a-SiO2 slab with 4.1 surface OH per nm², reaction W(CO)6 → W(CO)5* + CO, 1.45 nm² cell by r2SCAN+rVV10 (remark: one patch of a glass that a learned potential made; the slab has a lower form) => W–O separation at the saddle point for the bond that forms 2.84 Å, d_TS(W–C) of the bond cleaved in the reaction 2.97 Å, TS imaginary frequency (lower bound) 94 cm⁻¹, ZPE(TS) − ZPE(separated reactants) -0.01 eV
a-Al2O3 slab with 7.2 surface OH per nm², reaction W(CO)6 → W(CO)5* + CO, 1.11 nm² cell by r2SCAN+rVV10 (remark: one patch of a glass that a learned potential made; other bonds change too; the slab has a lower form) => W–O separation at the saddle point for the bond that forms 2.59 Å, d_TS(W–C) of the bond cleaved in the reaction 2.64 Å, TS imaginary frequency (lower bound) 124 cm⁻¹, ZPE(TS) − ZPE(separated reactants) 0.00 eV